Computed values

Task: estimate the G0W0 with spin-orbit coupling result for WB2P4 [P63mc].
Answer: calculated band gap 0.8 eV

Task: estimate the DFT code (r2SCAN) result for GaSb with 46% GaAs, doped with 10^19.62 cm⁻³ Be, grown at 700 °C with anion share 0.7.
Answer: log10 concentration at the solubility limit (at./cm³) 20.51 and dopant supersaturation -0.456 eV

Q: What does PBE give for NaTl2O2F3 [Pmmn]?
A: The ρ_calc is 7.09 g/cm³, the formation energy ΔE_cp relative to the most competing phases is 83 meV atom⁻¹ and the cohesive energy per atom is 3.35 eV atom⁻¹.

Q: What does r2SCAN+rVV10 give for the BaK2Te2 (110) surface [Pnma]?
A: The IP is 2.6 eV.

Task: estimate the VASP (PBE, half hole) result for a surface of H2P–Si–S–Si(O)(O)–OCH3 dimers.
Answer: O 1s chemical shift 0.44 eV, left-atom Si 2p core level shift 0.75 eV and Si 2p core-level shift of the right atom 3.01 eV

Q: What does PBEsol give for 1.1 µm of Al3InAs4, doped to 1e15 cm⁻³?
A: The formation enthalpy from the binaries is 8.6 meV atom⁻¹.

Task: estimate the r²SCAN result for C15b Ni4MgLa.
Answer: volume 15 A^3/atom

Q: What does HSE06 give for alpha-PbCsI3 [Pm-3m]?
A: The calculated band gap is 1.8 eV.

Task: estimate the r²SCAN result for NbLaCa2O6 [R3].
Answer: magnetic moment 0.0 μB per atom

Q: What does PBE give for the BePt2 (110) surface [Fm-3m]?
A: The E_surf is 1.8 J/m^2.

Q: What does our DFT code (r2SCAN) give for the In2PAs-on-AlGa3Sb4 stack (AlGa3Sb4 strain +0%, cation-first sequence) (remark: positive if it keeps its carrier in the second material)?
A: The VBO is 0.490 eV and the conduction-band offset ΔE_c is -0.721 eV.

Task: estimate the VASP (PBEsol) result for calcium-doped Cu2O with a dopant concentration of 10^15 cm⁻³, annealed at 700 °C after growth at 875 °C, an anion share of 1 and a hydrogen partial pressure of 10^0 bar (remark: hydrogen from H2 or its compound with the anion, whichever gives it the lower chemical potential).
Answer: decimal logarithm of the hole number density per cubic centimetre 20.62